Simulation summary

We ran r2SCAN+rVV10 on the reaction Mg(NH2)2* → Mg vacancy + Mg(NH2)2(g) at a top Mg atom (originally bonded to 5 Cl) on MgCl2(10-14) (surface unit cell of 1.56 nm²) (remark: not checked against measurements) and found that its ΔE_des of the etch product is 4.39 eV. When monoclinic P21/c Hf0.5Zr0.5O2 (on a (011) polar-phase template at -2% epitaxial strain, in its own energetically favored orientation, one Hf16Zr16O64 quasirandom configuration) is calculated with r2SCAN+rVV10, the density is 7.839 g/cm^3 and the effective polar optical phonon frequency is 324 1/cm. We ran transition-state theory on optB88-vdW//r2SCAN+rVV10 on tricarbonyl(trimethylenemethane)ruthenium adsorbed on a full inhibitor layer of butanethiol (bound by BuSH + OH* → C4H9S* + H2O; 3.3 per nm²) on a-HfO2 slab with 6.7 surface OH per nm² (1.19 nm² surface unit cell) (remark: not checked against measurements; one patch of a glass that a learned potential made; with estimated vibrations) and found that its Arrhenius parameter Ea of molecular desorption at 250 °C is 0.72 eV, its log10(k_des/s⁻¹) for molecular desorption at 150 °C is 8.9, its log10(k_des/s⁻¹) for molecular desorption at 250 °C is 10.6 and its log10(k_des/s⁻¹) for molecular desorption at 350 °C is 11.7. We ran ωB97M-V//ωB97X-D3(BJ) on the gas-phase ion-pair formation e⁻ + SiF(NHMe) → Si(NHMe)⁺ + F⁻ + e⁻ (remark: not checked against measurements) and found that its thermochemical threshold at 0 K is 9.49 eV. We ran rev-vdW-DF2//r2SCAN+rVV10 on the reaction N-SiH2I* + H → N-SiH2* + HI (ligand's removal by a hydrogen atom; following N-H* + SiH2I2 → N-SiH2I* + HI; the grafted Si is bonded to one NH of the surface) on β-Si3N4(0001) functionalized with 6.0 NH2 and 6.0 NH per square nanometer (1.50 nm² surface cell) (remark: not checked against measurements; the saddle may be that of another motion) and found that its intrinsic activation energy (adsorbed state to transition state) is 0.04 eV, its ΔETS (vs. separated reactants) is -0.12 eV, its ΔE‡_rev (adsorbed products → TS) is 0.02 eV and its overall energy barrier including desorption (largest rise from any state to a subsequent one) is 0.29 eV. When an O vacancy in hexagonal germanium oxide (charge 0, atom: Ge with 3 O at 1.77 to 1.78 Å and 1 Ge at 2.51 Å, 1.5 Å from the defect) is calculated with PBEsol ΔSCF on r2SCAN geometries (remark: such values missed their lab check), the Ge 2p core-level shift relative to the perfect crystal is -0.29 eV. When CH3C(C)CH2_ads → CH3C(C)CH_ads + H_ads on silicon-terminated TaSi2(10-12) is calculated with rev-vdW-DF2, the length of the breaking C-H bond in the transition state is 1.57 Å, the imaginary frequency of the transition state (magnitude, rigid slab) is 995 1/cm, the net Bader charge of the adsorbate at the transition state is -2.45 e and the ZPE(TS) − ZPE(reactant state) is -0.12 eV. We ran rev-vdW-DF2 on NiSi(111) slab, Ni/Si-terminated, with adsorbed atomic P and found that its q_Bader(ads) is -0.87 e, its Δφ on adsorption at 1.16 nm² per adsorbate is 0.08 eV and its maximum harmonic vibrational wavenumber of the adsorbate is 296 1/cm. When GaN (wurtzite), Ca content 8.33% and Si content 8.33% of cation sites ((0001) film, εxx = εyy = +2%, single SQS cell (Ga40Ca4Si4N48)) is calculated with r²SCAN (remark: not checked against measurements), the electromechanical coupling coefficient k_t² is 3.5 %. We ran r2SCAN with semicore states on an O atom (bonded to 4 In at 2.16 to 2.50 Å) in amorphous In-Ga-Zn oxide (In:Ga:Zn = 3:1:1) (defect-free, quenched sample 4) (remark: such values missed their lab check; a learned potential made the glass) and found that its ¹⁷O quadrupole coupling C_Q (eQV_zz/h) is 2.45 MHz. When the Si surface vacancy on CsCl-structured OsSi(111) with Si termination (most stable termination, unreconstructed) is calculated with RPBE (remark: the same calculation in r2SCAN missed its lab check on pure metals' adatoms; this ideal face wouldn't be stable in equilibrium), the migration barrier is 0.42 eV and the ΔEf + ΔEm for diffusive transport, stoichiometric crystal at 300 °C is 2.10 eV. We ran HSE06 on an interstitial N2 molecule in amorphous In-Ga-Zn oxide (In:Ga:Zn = 1:1:4) (at a site beside a void where it rests at charge 0 as an N2 molecule, with N bonded to no metal, and N bonded to Zn at 2.30 Å, Fermi level at the conduction band minimum, against N2 gas) (remark: a learned potential made the glass; not checked against measurements; without dispersion; one site in one model) and found that its formation energy of the defect in the 0 charge state is 0.99 eV. When H scission step SiHOC(CH3)(CHC(CH3)(O))* → SiOC(CH3)(CHC(CH3)(O))* + H* on the Si termination of CoSi2(111) is calculated with rev-vdW-DF2 (remark: not checked against measurements), the reaction energy for separately adsorbed reactants and products is 0.27 eV. We ran HSE06 on r2SCAN geometries on an O atom (bonded to 1 In and 2 Ga at 1.83 to 2.18 Å) in amorphous InGaZnO4 with a low mass density of 4.75 g cm⁻³ (defect-free, melt-quenched sample 8) (remark: such values missed their lab check; a learned potential made the glass) and found that its ¹⁷O quadrupole coupling C_Q (eQV_zz/h) is 5.96 MHz. We ran transition-state theory on rev-vdW-DF2//r2SCAN+rVV10 on the reaction MoCp2H2 → MoH2(C5H5)* + C5H5* (MoCp2H2 = bis(cyclopentadienyl)dihydridomolybdenum) at a full inhibitor layer of butanethiol (bound by BuSH → C4H9S* + ½ H2; 5.6 per nm²) on clean TiN(100) surface (1.78 nm² supercell, gas pressure 10 Pa) (remark: not checked against measurements; from a constrained structure, not a true saddle; the inhibitors move aside, over an unknown barrier; the reference layer relaxed to a lower form; with estimated vibrations) and found that its lg(k/s⁻¹) for the reaction starting from the adsorbed state, 250 °C is -64.6. When the reaction Co(iPr-amd)* → Co* + iPr-amd* on Al/Co-terminated CoAl(110) (iPr-amd: N,N'-diisopropylacetamidinate) is calculated with optB88-vdW//rev-vdW-DF2 (remark: the same calculation in rev-vdW-DF2 missed its lab check; the program warned about an electronic state), the activation barrier relative to the adsorbed reactant is 0.45 eV. When neutral Ge–Si bond hydrolysis in Ge(OH)3–SiH3 (SiGe cluster model) in water (pure water, 3 explicit water molecules added, direct adduct-free alternative to the lowest pathway identified) is calculated with ωB97M-V/SMD//B3LYP-D4 (remark: this method missed its lab check; ωB97M-V's barriers for Ge and SiGe are far above those from measured etch rates), the ΔG‡(25 °C, largest rise from reactants or any earlier minimum) is 174.4 kJ/mol. When tetragonal (P42/nmc) Hf0.5Zr0.5O2 with Pb on 6.25% of the cation sites and compensating vacancies on 3.12% of the O sites (stress-free, one quasi-random Hf15Zr15Pb2O62 cell) is calculated with LDA (remark: the same calculation in r2SCAN+rVV10 missed its lab check; the tetragonal cell is distorted, and is tetragonal only on average), the relative energy with respect to the ferroelectric Pca2_1 phase is 1.0 meV per formula unit. When the reaction ScHBr2* + H* → ScBr2* + H2* on Al/Sc-terminated Al3Sc(111) is calculated with harmonic transition-state theory on r2SCAN+rVV10//rev-vdW-DF2 (remark: the same calculation in rev-vdW-DF2 missed its lab check on barriers; the saddle is only one stage's, and another may be higher; DFT didn't follow the whole path), the 200 °C forward rate constant per site at unit coverages, log10(k/s⁻¹) is 3.6, the 300 °C forward rate constant per site at unit coverages, log10(k/s⁻¹) is 5.3, the 400 °C forward rate constant per site at unit coverages, log10(k/s⁻¹) is 6.5 and the log10 of the backward rate constant in site⁻¹ s⁻¹ at 300 °C and unit coverages is 10.0. We ran r2SCAN+rVV10//rev-vdW-DF2 on the reaction SiN(CH3)2* + H* → HN(CH3)2* + Si* on Si/Ti-terminated C54-TiSi2(131) (axes a < b < c) (remark: the same calculation in rev-vdW-DF2 missed its lab check) and found that its activation energy relative to the separately adsorbed reactants is 1.19 eV. When MoCl5 adsorbed on Mo(110) with an Cl precoverage of 8.0 nm⁻² (1.12 nm² surface supercell) is calculated with rev-vdW-DF2 (remark: the layer rearranges into a higher form than its reference, and a lower one may exist; an adsorbed state may be short-lived), the shortest Cl–Mo bond length between adsorbate and surface is 2.46 Å and the longest intra-adsorbate Mo-Cl bond length is 2.71 Å. When an Al atom (bonded to 5 O at 1.74 to 1.98 Å; 2.2 Å from the defect's centre; 2.9 Å into the amorphous Al2O3 from the interface) at an O vacancy (charge +2; 5.1 Å into the amorphous Al2O3 from the interface) in a stack of amorphous Al2O3/amorphous InGaZnO4 heterostructure is calculated with r2SCAN ΔSCF on HSE06 geometries (remark: atoms' shifts narrowly missed their lab check; one small model of the interface; includes a wider rearrangement of the stack; the frozen core made Al's shifts 12% off in test molecules), the Al 2p XPS peak shift toward higher binding energy from the average position inside the amorphous Al2O3 before the defect is introduced is 1.11 eV. We ran ωB97M-V/SMD//B3LYP-D4 on hydrolytic Si–O scission aided by H3PO4(aq) in the Si(CH3)2(OH)-OSi(OH)3 cluster representing a low-k SiCOH dielectric (associative pathway, 3 additional explicit waters, etchant concentration 1 mol/L) (remark: this method missed its lab check) and found that its ΔG‡(25 °C, largest rise from reactants or any earlier minimum) is 100.3 kJ/mol, its log10 of the Eyring rate constant per bond (s⁻¹) at 25 °C and 1 M etchant is -4.8 and its log_10 of the second-order transition-state theory rate constant per bond in M⁻¹ s⁻¹ (25 °C, dilute limit) is -4.8. We ran CCSD(T)//ωB97X-D3(BJ) on the gas-phase dissociative ionization e⁻ + AlMe3(SMe2) → AlMe3⁺ + Me2S + 2 e⁻ (remark: not checked against measurements) and found that its thermochemical threshold at 0 K is 9.71 eV. When an MFM capacitor at V = 0 (film: Pca21 Hf0.5Zr0.5O2 (001), both electrodes: TiB2 (0001) with B termination) (tFE = 8 cation layers, ordered alloy, TiB2 (AlB2 type) strained to match the FE, single domain, abrupt electrode/FE interfaces, P = 0 for cubic fluorite) is calculated with PBEsol on r2SCAN+rVV10 geometries (remark: the same calculation in HSE06 missed its lab check), the n-type Schottky barrier with polarisation pointing away from the interface is 1.84 eV, the n-type Schottky barrier with polarisation pointing towards the interface is 2.42 eV, the p-type SBH (polarization away from the interface) is 2.26 eV and the EF − EV at the interface that the polarisation points towards is 1.68 eV. We ran LAK on r2SCAN geometries on an O atom (bonded to 3 In and 1 Zn; 2.68 Å from the defect) at interstitial H (charge -1; as H on metal; nearest metals In at 1.8 Å, Zn at 2.2 Å, Zn at 2.5 Å, Zn at 3.2 Å and In at 3.3 Å) in amorphous mixed oxide of indium, gallium and zinc in the atomic proportions 5:1:6 (remark: such values missed their lab check; a learned potential made the glass; usually not the lowest form at this charge) and found that its ¹⁷O quadrupole coupling C_Q (eQV_zz/h) is 2.09 MHz. We ran r2SCAN + dilute-defect thermodynamics on interstitial Rh in RhSi (space group P213) (remark: not checked against measurements) and found that its low-T effective defect formation energy, E_f^eff, for the on-stoichiometry crystal is 4.32 eV. When the gas-phase dissociative ionization e⁻ + Cu(NH3) → Cu⁺ + NH3 + 2 e⁻ is calculated with B2GP-PLYP-D3(BJ)//ωB97X-D3(BJ) (remark: not checked against measurements), the thermochemical threshold at 0 K is 8.35 eV. When an O atom (neighbours Ga at 1.96 Å (which has 5 O), In at 2.18 Å (6 O), Zn at 2.29 Å (5 O); H at 0.990 Å; 0.99 Å from the defect) at an O vacancy holding two H (charge +1; as one H on metal and a hydroxyl; the missing O was bonded to 2 Ga and 2 Zn; nearest metals Zn at 1.7 Å, Ga at 1.9 Å, Ga at 2.3 Å, Zn at 2.5 Å and Ga at 3.4 Å) in amorphous mixed oxide of indium, gallium and zinc in the atomic proportions 1:3:2 is calculated with HSE06 on r2SCAN geometries (remark: not checked against measurements; a learned potential made the glass; it may ionize in a larger cell; this form is never the stable one in HSE06), the ¹⁷O isotropic hyperfine coupling constant is -66.9 MHz, the smallest-magnitude principal component of the oxygen-17 hyperfine interaction is -52.5 MHz, the intermediate-magnitude principal value of the ¹⁷O hyperfine tensor is -52.9 MHz and the largest-magnitude ¹⁷O A-tensor principal component is -95.2 MHz. When N replacing C complexed with a Si vacancy in zincblende carborundum (3C polytype, charge 0, spin 3/2, about C3v symmetry, nucleus: Si with 4 C at 1.84 to 1.90 Å, 1.84 Å from the atom with the most spin, mean of 6 alike) is calculated with HSE06 (remark: a state with opposed spins is lower; not HSE06's ground state; the isotropic part lacks core polarization), the weakest principal silicon-29 hyperfine coupling is 10.7 MHz, the median-magnitude eigenvalue of A(²⁹Si) is 10.8 MHz and the ²⁹Si A-tensor eigenvalue of greatest magnitude is 11.3 MHz. When SrTiO3 perovskite ((001) film clamped to the lattice of SrMoO3, space group Ima2) is calculated with r2SCAN+rVV10 (remark: not checked against measurements), the mean Sr–X distance (X = bonded atom) is 2.750 Å, the minimum bond length around Sr is 2.639 Å, the Sr effective coordination number is 11.3, the greatest distance of any Sr atom from its ideal site is 0.12 Å, the mean Ti–X distance (X = bonded atom) is 1.944 Å and the minimum bond length around Ti is 1.878 Å. We ran r2SCAN+rVV10 + harmonic transition-state theory on rescaled r2SCAN geometries and vibrations on S migration by the interstitial mechanism in RuAl (space group Pm-3m) (under 1 bar of S2, as if the solution stayed dilute and no compound formed) (remark: not checked against measurements) and found that its log10 permeability in atoms/(m·s) at 100 °C is -25.9, its log10 permeability in atoms/(m·s) at 400 °C is -6.4 and its log10 permeability in atoms/(m·s) at 800 °C is 2.7.